Hf₅AuB₈Bi (space group P3m1, trigonal)
functional: r²SCAN
net spin moment: 0.00 μ_B/atom

K₃Ba₃NbO₇ (space group R3, rhombohedral)
functional: HSE
net spin moment: 0.00 μ_B/atom

Ag2InGaSe4 (space group I-4)
functional: r²SCAN+rVV10
net spin moment: 0.00 μ_B/atom

ZnIn2SiN4 (space group Pna21)
functional: r²SCAN
net spin moment: 0.00 μ_B/atom

NdY₂Ta₃O₁₂ (space group C2/c, monoclinic)
functional: r²SCAN
remark: 4f moments left out
net spin moment: 0.00 μ_B/atom

orthorhombic beryllium silicon nitride (space group Pna2₁, orthorhombic)
functional: BEEF-vdW
net spin moment: 0.00 μ_B/atom

(NH₄)₈IrO₄(IO₄)₇ (space group P4̄, tetragonal)
functional: HSE06+D3
remark: the magnetic order is undecided
net spin moment: 0.03 μ_B/atom

Pt₂AuCrO₆ (space group C2/m, monoclinic)
functional: r²SCAN+U
remark: the magnetic order is undecided
net spin moment: 0.30 μ_B/atom

Ti₄Ta₂Ge₃C₄ (space group P6̄m2, hexagonal)
functional: r²SCAN
net spin moment: 0.00 μ_B/atom

Zr₃In₂C₂ (space group P3̄m1, trigonal)
functional: r²SCAN
net spin moment: 0.00 μ_B/atom

CsGaRhRuO₆ (space group C222₁, orthorhombic)
functional: r²SCAN+rVV10
net spin moment: 0.00 μ_B/atom

KLa₂Te₃ (space group P6₃/mmc, hexagonal)
functional: r²SCAN+rVV10
net spin moment: 0.00 μ_B/atom

HoCd₂NbO₆ (space group P2₁, monoclinic)
functional: r²SCAN
remark: 4f moments left out
net spin moment: 0.00 μ_B/atom

BaPdS (space group I4/mmm)
functional: r²SCAN
net spin moment: 0.00 μ_B/atom

CuV2O5 (space group P-1)
functional: r²SCAN+U
net spin moment: 0.12 μ_B/atom

Ca2Fe9Al8 (space group R-3m)
functional: r²SCAN
net spin moment: 0.00 μ_B/atom

YAuO3 (space group Pbcm)
functional: r²SCAN
net spin moment: 0.00 μ_B/atom

CsTa₉W₄GaBi₄ (space group P2/m, monoclinic)
functional: r²SCAN
net spin moment: 0.00 μ_B/atom

Ba₇Fe₈PdAs₁₆O₄₄ (space group Pm, monoclinic)
functional: r²SCAN+U
net spin moment: 0.00 μ_B/atom

TiWAl₂ (space group I4/mmm, tetragonal)
functional: r²SCAN
net spin moment: 0.00 μ_B/atom

Ca₅Pd₇O₁₂ (space group Pmma, orthorhombic)
functional: r²SCANh
net spin moment: 0.00 μ_B/atom

Sr₁₅LaCr₁₅PaO₆₄ (space group P4̄, tetragonal)
functional: r²SCAN
net spin moment: 0.00 μ_B/atom

Ba3Y2O6 (space group Cmce)
functional: r²SCAN
net spin moment: 0.00 μ_B/atom

Hf₂ReRh (space group P4/mmm, tetragonal)
functional: r²SCAN
net spin moment: 0.00 μ_B/atom

CsAg₃I₄ (space group C2/m, monoclinic)
functional: r²SCAN+rVV10
net spin moment: 0.00 μ_B/atom

KNiGa₄Ge₂ (space group P4/mmm, tetragonal)
functional: r²SCAN
net spin moment: 0.00 μ_B/atom

Ba₄Ni₃Cr(P₂O₇)₄ (space group P1, triclinic)
functional: r²SCAN+U
remark: the magnetic order is undecided
net spin moment: 0.14 μ_B/atom

Al₄Mo₅ReN₁₂ (space group Amm2, orthorhombic)
functional: r²SCAN
net spin moment: 0.00 μ_B/atom

Hg₄Ti₆Ta₄O₂₅ (space group P2/c, monoclinic)
functional: r²SCAN+U
net spin moment: 0.00 μ_B/atom

Li2ZnSi2Te2Se4 (space group Fdd2)
functional: r²SCANh
net spin moment: 0.00 μ_B/atom

Ge₃₁TcTe₃₂ (space group R3m, rhombohedral)
functional: r²SCAN+rVV10
net spin moment: 0.00 μ_B/atom

Nb₂Au₂Hg₇Pb₅S₄ (space group P3m1, trigonal)
functional: r²SCAN
remark: the magnetic order is undecided
net spin moment: 0.03 μ_B/atom